Computed values

[PBEsol on HSE06 geometries] rutile SnO₂ (P4₂/mnm, tetragonal), Ag incorporated on the Sn sublattice, charge -1, spin 1, about D2h symmetry, nucleus: Sn with 6 O at 2.02 to 2.08 Å, 3.19 Å from the atom with the most spin, mean of 2 alike (remark: the isotropic part lacks core polarization): isotropic ¹¹⁹Sn hyperfine coupling a = 88.9 MHz, axial ¹¹⁹Sn hyperfine coupling b (A∥ = a + 2b) = -3.19 MHz